{"formula": "ordered W0.5Mo0.5Se2", "sg": "C2/m, no. 12", "case": "free-standing 2D crystal, 2 layers", "xc": "HSEsol", "ionization potential [eV]": 5.6}
{"formula": "alpha-MoTe2", "case": "free-standing 2D crystal, 2 layers", "xc": "HSE06@PBE", "ionization potential [eV]": 4.9, "observed": "MoTe2 (P63/mmc): ionisation energy 4.9 eV ((0001) face, photoemission)"}
{"formula": "ordered SnSe0.75S1.25", "sg": "Cm, no. 8", "case": "free-standing 2D crystal, 2 layers", "xc": "PBE+D3(BJ)", "remark": "doubtful", "ionization potential [eV]": 6.3}
{"formula": "cadmium chloride CdCl2", "sg": "R-3m, no. 166", "case": "free-standing 2D crystal, 1 layer", "xc": "PBE+D4", "ionization potential [eV]": 8.1}
{"formula": "potassium aluminum fluoride KAlF4", "sg": "I-4m2, no. 119", "case": "(100) face, 11.0 Å film", "xc": "DFT (PBE)", "ionization potential [eV]": 8.8}
{"formula": "Ca1 F1 H1(110) surface", "sg": "F-43m, no. 216", "case": "9.5 Å film", "xc": "DFT (PBEsol)", "ionization potential [eV]": 4.8}
{"formula": "magnesium zinc oxide MgZn2O3", "sg": "Imm2, no. 44", "case": "(010) face, 19.4 Å film", "xc": "DFT (PBE)", "ionization potential [eV]": 6.2}
{"formula": "Bi1 Sb1 Sn1 Te4", "sg": "R3m, no. 160", "case": "free-standing 2D crystal, 2 layers", "xc": "DFT-LDA", "remark": "doubtful", "ionization potential [eV]": 5.0}